DFT results

With PET-MAD-S 1.6 (machine-learned potential), we obtain for trigonal InScN2 in P3m1 ((0001) biaxial strain, ε = -2%) an energy relative to the unstrained cell of 7.363 meV/atom and a mean in-plane stress, positive in tension of -4.111 GPa.